Computed values

interstitial H in amorphous InGaZnO4 of low density (4.75 g/cm³) (168-atom sample no. 7) was studied in r²SCAN + transition-state theory (remark: a learned potential made the glass; the activation energy is too high, to judge by measurements), where its lg(D / cm² s⁻¹) at 100 °C, Fermi level at E_C, with trapping at charge -1 equals -21.6, its lg(D / cm² s⁻¹) at 200 °C, Fermi level at E_C, with trapping at charge -1 equals -17.2, its lg(D / cm² s⁻¹) at 300 °C, Fermi level at E_C, with trapping at charge -1 equals -14.4 and its lg(D / cm² s⁻¹) at 400 °C, Fermi level at E_C, with trapping at charge -1 equals -12.4. the Si(CH3)2(OH)* fragmentation step giving Si(CH3)(OH)* + CH3* on an W(110) slab was studied in harmonic transition-state theory on optB88-vdW//rev-vdW-DF2 (remark: the same calculation in rev-vdW-DF2 missed its lab check on barriers), where its log10(k_f/s⁻¹) at 200 °C equals 6.8, its log10(k_f/s⁻¹) at 300 °C equals 7.8, its log10(k_f/s⁻¹) at 400 °C equals 8.6 and its log10 of the backward rate constant in site⁻¹ s⁻¹ at 300 °C and unit coverages equals 4.8. Within HSE06 hybrid DFT, the point defect Cr_i in FeSi-type RuSi (P213, no. 198) (remark: an unsure finite-size correction; a lower state may be missing; a charge may not be stable; this method missed its lab check on levels) is found to have a zero-phonon line for electron capture in charge state +3 of 0.48 eV, a reorganisation energy λ for electron capture by a centre of charge +3 of 0.08 eV, an average phonon energy ⟨ħω⟩ for electron trapping at a defect of charge +3 of 25 meV, a lower bound on the Huang–Rhys factor S for electron capture in charge state +3 of 3.2, a classical activation energy for non-radiative electron capture by a centre of charge +3 of 0.49 eV and an emission peak energy for radiative electron capture in charge state +3 of 0.40 eV. an isolated Cu adatom on clean m-HfO2(-111) was studied in r²SCAN+rVV10, where its shortest distance to an O atom at the transition state of the lowest-barrier hop equals 2.49 angstrom, its height above the topmost atom of the clean surface at the saddle point of the lowest-barrier hop equals 0.91 angstrom, its Bader charge at the saddle point of the lowest-barrier hop equals 0.06 e and its magnitude of the adatom's Hirshfeld magnetic moment (spin only) at the easiest hop's transition state equals 0.59 μ_B.